We ran r2SCAN meta-GGA on a (111)-oriented surface of L12 Pd3Fe and found that its workfunction is 4.92 eV. When a (01-18)-oriented surface of NbTa2C2 (space group R-3m, no. 166) is calculated with DFT (PBEsol), the workfunction is 3.74 eV. We ran r2SCAN meta-GGA on a (201)-oriented surface of Mn3Sr8N8 (space group C2/m, no. 12) and found that its workfunction is 1.91 eV. When a (210)-oriented surface of Ga2Zr2Mg (space group P4/mbm, no. 127) is calculated with r2SCAN meta-GGA, the workfunction is 4.26 eV.